Computed values

Zr3As4 (I-43d) by HISS → calculated band gap 0.00 eV
SiSbSe3 (R-3) by r2SCAN+D3(BJ) → directional harmonic mean hole mass ⟨1/m_h*⟩⁻¹ 0.580 m₀, arithmetic mean of the Voigt and Reuss shear moduli 14.78 GPa, Hill-averaged Young's modulus 37.83 GPa, single-crystal elastic constant C11 81.10 GPa, single-crystal elastic constant C12 31.24 GPa
ZrTi3N2 (Imma), at 4 gigapascals by PET-OMat-S (machine-learned potential) → average volume per atom 13.1 Å³/atom
Bi2As3P3S12 (Pm) by rVV10 (remark: doubtful: two programs disagree under rVV10) → directional harmonic mean hole mass ⟨1/m_h*⟩⁻¹ 1.530 m₀
FeGa2Te4 (P-42m), uniaxially strained by -3.6% along [001] by HSE06 (remark: not the ground state) → calculated band gap 0.82 eV
Ba3Zr2PbO9 (P-3m1), -2.25% biaxial strain in the (0001) plane, other dimensions held by vdW-DF-cx → calculated band gap 3.35 eV
LaBiAl2O6 (Imm2), uniaxially strained by +1.5% along [100] by HSE06+BSE → refractive index at 589 nm including excitonic effects 2.337
Ba3In2O6 (I4/mmm), +1% (110) biaxial strain by M08-SO → calculated minimum direct energy gap 5.067 eV